Computed values

GGA-PBEsol gives amorphous Ir20Si80 (melt-quenched) (remark: not fully relaxed; a learned potential made the glass) a typical distance from each Ir atom to its closest Ir neighbor of 3.11 Å, a typical interatomic distance from iridium to the closest silicon of 2.37 Å and a typical distance from each Si atom to its closest Si neighbor of 2.37 Å.
GGA-PBEsol gives randomly located iridium vacancy defects (V_Ir) in IrSi (iridium silicide) [Pnma] (6.0 defects per 100 lattice sites, i.e. 12% of the Ir sublattice) a typical nearest-neighbour Ir–Ir separation of 2.83 Å, a typical distance d(Ir–Si) to the closest Si atom of 2.38 Å and a typical nearest-neighbour Si–Si separation of 2.69 Å.
GGA-PBEsol gives atomic site-swapping disorder in intermetallic Al$_{3}$Ir [P6$_{3}$/mmc] (degree of long-range order η = 0.00, 1 for perfect order, 0 for a random alloy) (remark: the perfect host distorts too; the lattice partly rebuilt itself on relaxing; a cell changed shape, which a film might not allow; not fully relaxed) a typical nearest-neighbour Ir–Ir separation of 2.95 Å, a typical distance d(Ir–Al) to the closest Al atom of 2.46 Å and a typical nearest-neighbour Al–Al separation of 2.64 Å.